First-principles data

Compound, Symmetry, System, Functional, Remark, Result
amorphous phase of In-Ga-Zn-O with 3:2:1 cation stoichiometry, -, "Ga atom (neighbours O at 1.84, 1.85 and 1.93 Å; H at 1.57 Å; nearest metal In at 2.98 Å; 1.57 Å from the defect) at an O vacancy holding one H (charge +1; as H on metal; the missing O was bonded to 1 In and 2 Ga; nearest metals Ga at 1.7 Å, Ga at 2.1 Å, In at 2.5 Å, Ga at 3.0 Å and Zn at 3.6 Å)", r²SCAN, "not checked against measurements; a learned potential made the glass; without the cell's charged background, about 0.2 eV higher per unit of positive charge; with the core hole its sign may differ", "ΔEB(Ga 1s, initial state) with respect to the pristine-film Ga average -0.10 eV; change in the atom's initial-state Ga 1s binding energy on introducing the defect -0.15 eV"
otherwise H-covered Si(110), -, "band of the Si-Si stretch of SiH2 bonded to two Si (mixed with the Si-Si stretch of SiH3 bonded to Si; one mode per cell) at the reacting site before the step Si2H5* → SiH* + SiH4(g) (at two bonded surface atoms (Si-Si2H5 and Si-H)), 1.3 nm² cell", r2SCAN+rVV10, "less sure, as it couples to atoms that were held", participation of the named motion in the band 50 %
β-Si3N4 (10-10) facet functionalized with NH2 at 4.5/nm² and NH at 4.5/nm², -, "C atom (bonded to 3 H and Al; C-Al 1.98 Å) of intact adsorbed AlMe3, adsorption density 0.76 nm⁻²", PBEsol ΔSCF on r2SCAN+rVV10 geometries, "its lab check passed, but had no case like this", binding energy Eb of the carbon 1s level with respect to the vacuum level of the surface without adsorbates (calibrated to one measured line) 287.39 eV
amorphous Ga-Zn mixed oxide with a molar Ga-to-Zn ratio of 2:1, -, "Ga atom (bonded to 6 O; to 5 O without the defect; 2.37 Å from the defect) at interstitial H (charge -1; as a hydroxyl; nearest metals Zn at 2.3 Å, Ga at 2.4 Å, Zn at 2.9 Å, Ga at 2.9 Å and Ga at 3.1 Å)", r²SCAN, "not checked against measurements; a learned potential made the glass; metals trap two of the electrons; includes a lasting rearrangement of the glass; without the cell's charged background, about 0.2 eV higher per unit of positive charge; with the core hole its sign may differ", "ΔEB(Ga 1s, initial state) with respect to the pristine-film Ga average -0.77 eV; change in the atom's initial-state Ga 1s binding energy on introducing the defect -0.57 eV"
(101) surface of α-cristobalite SiO2 with a single-silanol density of 4.9 nm⁻², -, "etch step (*O)SnF3 + HF(g) → *OH + SnF4(g) (HF breaking the last Sn-O back bond; once the site has reacted with 2 HF; Sn in place of the reacting Si atom; the site also has a dative bond to *OH), cell area 1.63 nm²", transition-state theory on HSE06-D3(BJ)//r2SCAN+rVV10, r2SCAN+rVV10 missed its lab check on barriers; the products lie above the transition state; this method's largest rise lies between other states, log10(r/s⁻¹) for barrier crossing per vacant site from the gas at 1 Torr and 25 °C -3.4; log10(r/s⁻¹) for barrier crossing per vacant site from the gas at 1 Torr and 250 °C -1.0; log10(r/s⁻¹) for barrier crossing per vacant site from the gas at 1 Torr and 600 °C 0.4; log10 of the rate constant in s⁻¹ for reaction from the adsorbed state at 25 °C -3.3; log10 of the rate constant in s⁻¹ for reaction from the adsorbed state at 250 °C 3.5; log10 of the rate constant in s⁻¹ for reaction from the adsorbed state at 600 °C 7.1
gas-phase dissociative ionization e⁻ + Se(NEt2)(OH) → Se(NEt2) + OH⁺ + 2 e⁻, -, -, r2SCAN-D4//ωB97X-D3(BJ), not checked against measurements, thermochemical reaction threshold ΔE(0 K) 15.43 eV
Al(CH3)Cl2 on Co(0001), -, -, r2SCAN+rVV10//rev-vdW-DF2, "the same calculation in rev-vdW-DF2 missed its lab check on binding energies; a bond is so stretched that an adsorbate may be little more than its pieces; some starts fell apart, so it may be short-lived", Gibbs free energy change on adsorption (harmonic) at 200 °C and 10 Pa -0.77 eV; Gibbs free energy change on adsorption (harmonic) at 300 °C and 10 Pa -0.52 eV; Gibbs free energy change on adsorption (harmonic) at 400 °C and 10 Pa -0.27 eV
the reaction AlF* → Al* + F* on Al-terminated NiAl(100), -, -, r2SCAN+rVV10//rev-vdW-DF2, this method puts whole depositions too far uphill, reaction energy with each species adsorbed separately -0.37 eV
Ru(acac)2(CO)2 adsorbed on Ru(0001) precovered with 15.7 Zn per nm², -, "1.59 nm² cell, acac: acetylacetonate", RPBE//rev-vdW-DF2, the same calculation in rev-vdW-DF2 missed its lab check on clean surfaces, adsorbate binding energy (negative = attractive) 0.30 eV
BN, -, "B primary knock-on atom (PKA), hexagonal BN structure, atom with 3 N neighbours, 192 atoms at 0 K, lattice from r2SCAN+rVV10, recoil direction [-1 0.31 0.69 0.57] (47° from a bond), passing 0.8 Å from the N atom 4.0 Å along the path", r2SCAN molecular dynamics, "not checked against measurements; run without spin, though a magnetic state lies lower", total formation energy of the relaxed defects left by a recoil of 42.8 eV 18.34 eV
"oxidative attack of aqueous H2O2, together with NH3, on the Ge–Si bond of the SiGe model cluster Ge(SiH3)2(OH)-SiH3", -, "3 additional explicit water molecules, 1 M preassociated etchant, stepwise oxidation", ωB97M-V/C-PCM//B3LYP-D4, this method missed its lab check; ωB97M-V's barriers for Ge and SiGe are far above those from measured etch rates, Gibbs energy of activation at 25 °C taken as the largest increase from the reactants or any preceding minimum 56.0 kJ mol⁻¹; log10 of the Eyring rate constant per bond (s⁻¹) at 25 °C and 1 M preassociated etchant 3.0
extra yttrium atom in fluorosilicate glass (SiOF) with F content of 7%, -, "charge state +1, averaged over cells", HSE06 on r2SCAN geometries, not checked against measurements; the glass is a bond-switching model; charge or spin leaves the guest in some cells; a lower path may be missing; an electronic state is unsure, "migration energy barrier to a distance of 10 Å, referenced to the lowest site 2.95 eV"
bare (111)-oriented silver surface, -, "ordered monolayer of the alcohol C12H26O (R-OH → RO* + ½ H2, R = dodecyl), molecular coverage 3.97 nm⁻², 2 per periodic cell", rev-vdW-DF2, -, gauche defect count of the molecular tails 0 per cell; average number of bonds anchoring the adsorbate to the surface 3 per molecule; mean molecule–substrate oxygen–silver bond distance 2.30 angstrom
ordered Hf0.5Zr0.5O2, Pc, "Y_{Zr}–V_{O} complex, O site, CN = 1 Hf + 2 Zr, ⟨d⟩ = 2.11 Å, M = 1 μB (q = +2) and 0 μB (q = +1)", HISS, the host also self-traps holes; such values missed their lab check, Franck-Condon photoionization energy for hole release from charge +2 2.35 eV
cyclo[CCH2CHCHCHCH2CH2CH] adsorbed on Al/Cu-terminated θ-CuAl2(101), -, -, optB88-vdW//rev-vdW-DF2, the same calculation in rev-vdW-DF2 missed its lab check, "E_f (vs. CH4(g), H2(g)) 7.86 eV"
ordered Mg0.25Zn0.75Se, P-43m, "Ga_{Mg} defect, atomically ordered alloy", DD-RSH-CAM, a lower state may be missing; a charge may not be stable; this method missed its lab check, E(+/-) - E_VBM 3.27 eV; E_CBM - E(+/-) 0.10 eV